First-principles data

Task: estimate the r2SCAN+U result for the (1 1 -1) Mn2MgO4 surface in Cm, monoclinic (a half-occupied layer of Mg termination above Mn2O4 and, on the other side, a half-occupied layer of Mg termination above 2 O).
Answer: mean surface excess energy per unit area 1.00 J m-2, energy separation of unfilled surface states below the conduction-band bottom 0.34 eV and mean tensile surface stress averaged over in-plane directions 2.6 N/m

Q: What does r2SCAN meta-GGA give for YPS4 in I4_1/acd, tetragonal?
A: The P–S nearest-neighbor distance is 2.03 Å and the Y–S nearest-neighbor distance is 2.82 Å.

Q: What does r2SCAN meta-GGA give for the (1 1 1) A15 GaV3 surface (a half-occupied layer of V termination above Ga)?
A: The outward relaxation of surface V atoms relative to the slab center is -0.20 Å.

Task: estimate the r2SCAN meta-GGA result for the (100) surface of SnP2O7 in P-1 (ending in 2 O over O, from the bulk band edges).
Answer: CBM depth below vacuum 4.2 eV